initially bare TiN(100) with 2.8 O_N substitutions per nm², recoil ejection of TiO2 from the surface, single trajectory, E_recoil = 16.18 eV, TiO2 with its bridging ligands kicked collectively along the outward normal, 3 Ti–N + 8 O–Ti bonds to the surface, Ti depth 0.22 Å below the top atom, cell area 0.71 nm², 0 K by r²SCAN molecular dynamics => rise of the TiO2 (at 90.34 fs) 3.53 Å, rise of the TiO2 (at 116.22 fs) 4.02 Å, rise of the TiO2 (at 145.8 fs) 4.50 Å, rise of the TiO2 (at 181.32 fs) 5.02 Å